Computed values

When trigonal Al₃Ni₅ (space group P3m1, trigonal) is calculated with r2SCAN meta-GGA, the volume per atom is 12.0 A^3/atom.

When rhombohedral FeLa₂LiO₆ (space group R3̄, rhombohedral) is calculated with MVS (remark: not the ground state), the largest atomic spin magnetic moment is 2.698 μ_B.

When rhombohedral CuMg₄Pd₃ (space group R3̄m, rhombohedral) is calculated with DFT (PBEsol), the bulk modulus B is 97 GPa.

When trigonal AsGa₆P₂Sb₃ (space group P3m1, trigonal) is calculated with SevenNet-l3i5 (machine-learned potential), the softest optical mode frequency at q = 0 (negative if unstable) is 29.45 cm⁻¹.

When orthorhombic AuCs₃Ge₄ (space group Pmmn, orthorhombic) (under uniaxial strain of -1% in the [010] direction) is calculated with DFT (PBEsol), the E_strain is 0.246 meV per atom and the σ_uniaxial (tensile > 0) is -0.213 GPa.

When trigonal Cl₆HfRu (space group P3̄1m, trigonal) is calculated with r2SCAN+rVV10 (remark: doubtful), the hole effective mass (harmonic mean over directions) is 8.525 m0.

When rhombohedral Pb₄S₅Zn (space group R3̄m, rhombohedral) is calculated with r2SCAN meta-GGA, the volume per atom is 24.3 A^3/atom.

We ran r2SCAN meta-GGA on RhCu2Al4 (space group Cmmm) (-2% biaxial strain in the (001) plane) and found that its maximum first-shell bond length around copper is 2.985 Å and its lattice strain Δd/d_0 of the (001) planes is 1.641 %.

When rhombohedral Ca₆N₆OW₂ (space group R3̄, rhombohedral) (under an applied pressure of 3 GPa) is calculated with AM05, the hole effective mass (harmonic mean over directions) is 0.861 m0.

We ran PBEsol+D3(BJ)-ATM on trigonal O₉Sr₃Ta₂Ti (space group P3̄m1, trigonal) and found that its c33 is 297.1 GPa, its c44 is 126.4 GPa, its ν_H is 0.281, its polycrystalline P-wave velocity is 6.726 km s⁻¹, its aggregate shear-wave velocity V_S is 3.713 km s⁻¹ and its Debye temperature (elastic) is 532.0 K.

When triclinic C₁₄N₂H₆TeSe (space group P1, triclinic) is calculated with r2SCAN+D3(BJ), the E_f is 0.09 eV atom⁻¹.

When hexagonal ordered Si₀.₅Ge₀.₅ (space group P6̄m2, hexagonal) is calculated with LDA (VWN), the computed smallest direct gap is 0.542 eV.